Computed values

With r2SCAN, we obtain for Al2Mg3C2 (R-3m, rhombohedral) a V/N of 15.2 Å^3/atom. Calculations on MgCa3Si2 (P21/m, monoclinic) with r²SCAN+rVV10 yield a V/N of 25.0 Å^3/atom. With r²SCAN+rVV10, we obtain for AlCs2BS4 (C2, monoclinic) a V/N of 28.0 Å^3/atom. Calculations on RuRhSb2 (P21/m) with r²SCAN+rVV10 yield a V/N of 18.3 Å^3/atom. With r²SCAN+rVV10, we obtain for NaRb2SbCl6 (I4/m, tetragonal) a V/N of 29.1 Å^3/atom. Calculations on MgSiO4H2 (P21/c, monoclinic) with r²SCAN+rVV10 yield a V/N of 7.0 Å^3/atom. Calculations on Co2ThB2 (I4/mmm, tetragonal) with PBEsol yield a V/N of 12.3 Å^3/atom. Calculations on Cs2AgSbBr6 (cesium silver antimony bromide) (P-3m1, trigonal) with r²SCAN+rVV10 yield a V/N of 34.2 Å^3/atom. Calculations on Ba3TeO6 (P21/c) with r2SCAN yield a V/N of 16.5 Å^3/atom. Calculations on Nb2InCS2 (P-3m1, trigonal) with optB86b-vdW yield a V/N of 17.7 Å^3/atom. With r2SCAN, we obtain for RhLi4Ge (Immm, orthorhombic) a V/N of 13.7 Å^3/atom. With r²SCAN+rVV10, we obtain for Zn3Te2I2 (P-4m2, tetragonal) a V/N of 31.6 Å^3/atom.